r2SCAN+rVV10 run on 4H-SiC(11-20) slab with the remaining surface sites capped by H atoms, reaction SiH2(g) + CH3* → CH2(SiH3)* (insertion in a surface bond) at a surface Si atom, hydrogen attached to an adjacent carbon atom, in-plane cell area 1.07 nm² finished: TS bond length of the new Si-C bond = 2.31 Å, TS bond length of the new Si-H bond = 1.51 Å, TS bond length of the scissile C-H bond = 1.55 Å, lower bound on the imaginary frequency of the transition state = 1139 cm^-1
DFT-r2SCAN run on amorphous mixed oxide of indium, gallium and zinc in the atomic proportions 3:1:2, Ga atom (bonded to 5 O; 3.73 Å from the defect) at interstitial H (charge +1; as a hydroxyl; nearest metals Zn at 2.4 Å, In at 2.5 Å, Zn at 2.7 Å, In at 2.8 Å and Ga at 2.8 Å) (remark: such values missed their lab check; a learned potential made the glass) finished: ⁷¹Ga quadrupolar coupling constant C_Q = -5.5 MHz, asymmetry parameter η of the electric field gradient tensor = 0.65
DFT-r2SCAN run on AlAs (F-43m) with Se on 3.12% of the As sites (6.8×10²⁰ cm⁻³), periodic array of neutral dopants, at the undoped r2SCAN lattice, no spin-orbit coupling (remark: not checked against measurements) finished: electron–dopant scattering potential (rms matrix element × cell volume) for states 1.11 Å⁻¹ apart and 0.00 eV from the band edge = 56 eV Å³
ωB97M-V//ωB97X-D3(BJ) run on the gas-phase dissociation MoCl2(NCMe)2⁺ → MoCl(NCMe)2⁺ (rearranged) + Cl, NCMe: acetonitrile (remark: not checked against measurements) finished: energy of dissociation at 0 K = 3.45 eV